Calculated properties

NaCl-type rubidium bromide, pressure: 2 GPa
functional: PW91+SOC
average electron effective mass: 0.36 mₑ

Li2TaNbO6 [R3], under biaxial strain of -2% in the (0001) plane
functional: GGA-PBEsol
remark: doubtful
average electron effective mass: 1.25 mₑ

Tl2Na3Ag3Se4 [Cm], on the lattice of K2Na3Ag3Se4
functional: RPBE
average electron effective mass: 0.54 mₑ

Ba2PbZrO6 [P4/mmm]
functional: r2SCAN+rVV10
average electron effective mass: 0.30 mₑ

KCuH2O2 [C2]
functional: PBEsol+D3(BJ)
average electron effective mass: 0.81 mₑ

ScInN2 [P4/mmm]
functional: GGA-PBEsol
average electron effective mass: 0.09 mₑ

VTaO4 [Cmc21]
functional: GGA-PBEsol
average electron effective mass: 1.41 mₑ

SnSiC2 [P3m1], +2.4% biaxial strain in the (0001) plane, other dimensions held
functional: GGA-PBEsol
average electron effective mass: 0.37 mₑ